{"formula": "cubic Hf2MnPd", "sg": "Fm-3m, No. 225", "xc": "HISS", "remark": "without LO-TO splitting", "highest Γ-point phonon frequency [1/cm]": 210}
{"formula": "tetragonal Ga2Se2Te", "sg": "I41md, No. 109", "case": "-1% uniaxial strain along [001]", "xc": "DFT-PBEsol", "remark": "without LO-TO splitting", "highest Γ-point phonon frequency [1/cm]": 283}
{"formula": "alpha-B", "sg": "R-3m", "case": "+0.75% uniaxial strain along [11-20]", "xc": "DFT-PBEsol", "remark": "without LO-TO splitting", "highest Γ-point phonon frequency [1/cm]": 1179}
{"formula": "gamma-MoC", "case": "-2% biaxial strain in the (0001) plane", "xc": "DFT (LDA)", "remark": "without LO-TO splitting", "highest Γ-point phonon frequency [1/cm]": 649}
{"formula": "tetragonal LaAgIn3", "sg": "I4mm, No. 107", "xc": "BEEF-vdW", "remark": "without LO-TO splitting", "highest Γ-point phonon frequency [1/cm]": 182}
{"formula": "tetragonal NiRhAl2", "sg": "P4/mmm, No. 123", "xc": "PET-OMat-S (machine-learned potential)", "remark": "without LO-TO splitting", "highest Γ-point phonon frequency [1/cm]": 349}
{"formula": "rhombohedral Sn2Si7C", "sg": "R3m, No. 160", "case": "-1.5% biaxial strain in the (0001) plane", "xc": "MACE-MPA-0 (machine-learned potential)", "remark": "without LO-TO splitting", "highest Γ-point phonon frequency [1/cm]": 575}
{"formula": "hexagonal TlGaSSe", "sg": "P63mc, No. 186", "case": "+3.6% biaxial strain in the (0001) plane, other dimensions held", "xc": "r²SCAN+D3(BJ)", "remark": "without LO-TO splitting", "highest Γ-point phonon frequency [1/cm]": 263}